When a neutral S-on-Mo antisite (site 2 of 2) in WMo3S6Se2 (P-6m2) (36-atom cell) is calculated with GGA-PBE, the calculated ε(lowest unoccupied) − ε(highest occupied) is 0.000 eV.

When an ultrathin sheet of ordered NiSe$_{0.5}$Te$_{0.5}$ (P4mm) (number of layers: 3) is calculated with LDA, the energy of cleavage is 0.64 J/m2.

We ran GGA-PBEsol on ordered Nb$_{0.5}$Ta$_{0.5}$Mo (Fm$\bar{3}$m) and found that its unit-cell parameter a is 6.390 Å, its ρ$_{calc}$ is 11.86 g/cm3, its average nearest-neighbor distance is 2.767 Å and its separation of the closest pair of atoms is 2.767 Å.

When a (11$\bar{2}$0) slab of ordered In$_{0.5}$Al$_{0.5}$N (P3m1) (thickness t = 9.9 Å) is calculated with PBE+D3 (remark: doubtful: it includes the strain energy of another functional's geometry), the surface energy per unit area is 1.54 J/m2.

When ZnHg$_2$Te$_3$ (C2) is calculated with r2SCAN+rVV10, the calculated width of the largest electronic gap close to E$_F$ is 0.791 eV and the calculated ε(lowest unoccupied) − ε(highest occupied) is 0.791 eV.

When a (100) slab of ordered Hf$_{0.5}$Zr$_{0.5}$N (Pmmn) (thickness t = 6.3 Å) is calculated with GGA-PBEsol, the work function Φ is 3.88 eV.

We ran GGA-PBEsol on ordered W$_{0.25}$Mo$_{0.75}$C (P$\bar{6}$m2) and found that its unit-cell parameter a is 5.791 Å and its cell parameter along the c axis is 2.813 Å.

When a (001) slab of B33 NiHf (Cmcm) (thickness t = 6.1 Å) is calculated with SevenNet-0 (machine-learned potential), the surface energy per unit area is 1.82 J/m2.

When a (0001) slab of β-MoSi$_2$ (thickness t = 11.0 Å) is calculated with revPBE (remark: doubtful: it includes the strain energy of another functional's geometry), the surface energy per unit area is 1.90 J/m2.

We ran LDA on TaTiHfN$_3$ (P3m1) and found that its unit-cell parameter a is 3.068 Å, its cell parameter along the c axis is 7.492 Å, its ρ$_{calc}$ is 12.21 g/cm3, its average nearest-neighbor distance is 2.152 Å and its separation of the closest pair of atoms is 2.115 Å.

We ran GGA-PBE on the (100) surface of TiVCo2Si2 (Pmn21) (5.4 Å film) and found that its work function Φ is 4.68 eV.

When the (001) surface of FeTi2S2Se2 (C2/m) (5.2 Å film) is calculated with GGA-PBEsol (remark: doubtful), the work function Φ is 4.95 eV.